Simulation summary

| Compound | Symmetry | Case | Method | Remark | r2SCAN dissociative adsorption energy of CH4 (adjacent fragments) [eV] |
|---|---|---|---|---|---|
| Cu21IrMg14Rh6 (111) | P1 | - | r2SCAN meta-GGA | on the IrCu20 side of (111), C next to Ir, H to Cu and Ir | -0.08 |
| Nd3Ni7B2 | P63/mmc | (0001) surface | r2SCAN meta-GGA | on (0001), nearest to Ni | -0.84 |
| Cu4LiTh (111) | F-43m | - | r2SCAN meta-GGA | on the Cu side of (111), C next to Th, H to Cu | -0.07 |
| HfTaC2 | R-3m | (10-14) surface | r2SCAN meta-GGA | on (10−14), nearest to C and Hf | 0.78 |
| Mg2N2Zn (10-10) | P6_3/mmc | - | r2SCAN meta-GGA | on (10−10), C next to Mg, H to N | -0.40 |
| N5Zr4 (201) | C2/m | - | r2SCAN meta-GGA | on (201), C next to Zr, H to N | 0.44 |
| Mo6PrSe8 (11-20) | R-3 | - | r2SCAN meta-GGA | on (11−20), nearest to Mo and Se | 1.15 |
| strontium oxide (SrO) | P6_3/mmc | (10-11) facet | r2SCAN meta-GGA | on (10−11), C next to Sr, H to O | -0.26 |